formula & space group & method & result \\
\hline
SrBiO$_{3}$ & #146 & HSE & calculated E$_{g}$^dir 2.97 eV; calculated E$_{g}$ (with SOC) 2.91 eV; calculated lowest direct energy gap with spin–orbit effects 2.96 eV \\
Sc$_{4}$O$_{4}$Se$_{3}$ & #38 & HSE & calculated E$_{g}$^dir 1.37 eV; calculated E$_{g}$ (with SOC) 1.34 eV \\